At the r2SCAN level, the (100) surface of Ba2In (space group Pnma) (ending in Ba over Ba and In) shows an isotropic surface stress f (tensile positive) of 0.7 N/m.
At the r2SCAN level, a tungsten aluminum boride MAB phase(100) slab (outermost layer WAlB, subsurface WAlB) shows an isotropic surface stress f (tensile positive) of 3.0 N/m.
According to r2SCAN, a B2 YZn(111) slab (outermost layer half a plane of Zn, subsurface Y) has an isotropic surface stress f (tensile positive) of 1.4 N/m.
At the r²SCAN+U level, a (001) slab of rubidium barium manganese oxide RbBaMnO$_{4}$ (space group Pnma) (outermost layer Ba, subsurface 2 O) shows an isotropic surface stress f (tensile positive) of 0.0 N/m.
According to r2SCAN, a (10$\bar{1}$0) slab of manganese iron silicide MnFeSi (space group P$\bar{6}$2m) (outermost layer Mn, subsurface Si) has an isotropic surface stress f (tensile positive) of 1.1 N/m.
At the r2SCAN level, the (100) surface of YPt2Si (space group Pnma) (ending in Y over Si) shows an isotropic surface stress f (tensile positive) of 1.9 N/m.
According to r2SCAN, a (10$\bar{1}$1) slab of barium silver fluoride BaAg$_{6}$F$_{12}$ (space group R$\bar{3}$m) (outermost layer Ag (out of AgF$_{2}$), subsurface 2 F (out of AgF$_{2}$) and 2 F) has an isotropic surface stress f (tensile positive) of 1.0 N/m.
According to r2SCAN, a (51$\bar{2}$) slab of strontium magnesium hydride Sr$_{6}$Mg$_{7}$H$_{26}$ (space group C2/m) (outermost layer half a plane of H, subsurface H, H, half a plane of H and 2 H) has an isotropic surface stress f (tensile positive) of 0.6 N/m.
At the r2SCAN level, a (110) slab of hafnium titanium nitride HfTiN (space group Cmmm) (outermost layer half a plane of N, subsurface Hf) shows an isotropic surface stress f (tensile positive) of 0.9 N/m.
According to r2SCAN, a zinc silicate-IV(001) slab (outermost layer 2 O, subsurface Zn) has an isotropic surface stress f (tensile positive) of 0.2 N/m.
According to r2SCAN, a (001) slab of bismuth gallium oxide Bi$_{2}$GaO$_{5}$ (space group C2/c) (outermost layer Bi, subsurface O) has an isotropic surface stress f (tensile positive) of 1.4 N/m.
At the r2SCAN level, a (111) slab of copper titanium oxide Cu$_{2}$Ti$_{3}$O$_{8}$ (space group C2/m) (outermost layer O, subsurface CuTiO$_{2}$) shows an isotropic surface stress f (tensile positive) of -0.8 N/m.
At the r2SCAN level, an alpha-strontium phosphate(0001) slab (space group R$\bar{3}$m) (outermost layer Sr, subsurface 3 O) shows an isotropic surface stress f (tensile positive) of 0.3 N/m.
At the r2SCAN level, a (101) slab of copper tin fluoride Cu$_{3}$SnF$_{8}$ (space group C222) (outermost layer F (out of CuF$_{2}$), subsurface CuF (out of CuF$_{2}$) and CuSnF$_{4}$) shows an isotropic surface stress f (tensile positive) of 0.5 N/m.
At the r²SCAN+rVV10 level, a rocksalt tin monoselenide(111) slab (space group Fm$\bar{3}$m) (outermost layer half a plane of Sn, subsurface Se) shows an isotropic surface stress f (tensile positive) of 0.3 N/m.
At the r²SCAN+rVV10 level, the (10-1) surface of LiBa2GaS4 (space group P21/m) (ending in Li over Ba) shows an isotropic surface stress f (tensile positive) of 0.3 N/m.
According to r2SCAN, a (011) slab of Y$_{2}$Rh$_{2}$In intermetallic (space group Immm) (outermost layer Y, subsurface Rh) has an isotropic surface stress f (tensile positive) of 0.9 N/m.
According to r2SCAN, a (11$\bar{2}$0) slab of FeCoAl intermetallic (space group P3m1) (outermost layer FeCoAl, subsurface FeCoAl) has an isotropic surface stress f (tensile positive) of 1.8 N/m.
According to r²SCAN+rVV10, a (100) slab of Ca$_{3}$MgNi$_{2}$ intermetallic (space group C2/m) (outermost layer Ca, subsurface Ca and Ca) has an isotropic surface stress f (tensile positive) of -0.1 N/m.
According to r2SCAN, a (11$\bar{2}$0) slab of La$_{3}$Pt$_{4}$ intermetallic (space group R$\bar{3}$) (outermost layer half a plane of Pt, subsurface La) has an isotropic surface stress f (tensile positive) of 0.8 N/m.
At the r2SCAN level, a WC-type zirconium monotelluride(11$\bar{2}$0) slab (outermost layer ZrTe, subsurface ZrTe) shows an isotropic surface stress f (tensile positive) of -0.9 N/m.
At the r2SCAN level, a (100) slab of SrMg$_{2}$Pd intermetallic (space group Cmcm) (outermost layer SrMg$_{2}$Pd, subsurface SrMg$_{2}$Pd) shows an isotropic surface stress f (tensile positive) of 0.6 N/m.
According to r2SCAN, the (001) surface of Sc5As4Te (space group Immm) (ending in half a plane of ScTe over As) has an isotropic surface stress f (tensile positive) of 1.4 N/m.
At the r2SCAN level, a (130) slab of potassium bismuth copper sulfide KBi$_{2}$CuS$_{4}$ (space group Cmc2$_{1}$) (outermost layer Cu, subsurface K) shows an isotropic surface stress f (tensile positive) of -0.2 N/m.